Simulation summary

When the orthorhombic CsRbAuP (010) surface (Ama2) (t_film = 19.0 Å) is calculated with r2SCAN+D4, the EA is 1.9 eV. When a neutral Al interstitial in Sc3In3Al2N8 (P3m1) (32-atom cell, from the pure elements) is calculated with PBEsol, the formation energy E_f is 3.8 eV. When V_C[0] (next to 6 Nb) in trigonal HfNbInC (P-3m1) (32-atom supercell, referenced to the pure elements) is calculated with BEEF-vdW (remark: doubtful: it includes the strain energy of another functional's geometry), the formation energy E_f is 3.0 eV. When monoclinic TaIr8Al27 (C2/m) (dopant pair: middle) is calculated with HSE06 (remark: doubtful: it includes the strain energy of another functional's geometry), the pair binding energy (negative = bound) is 0.725 eV.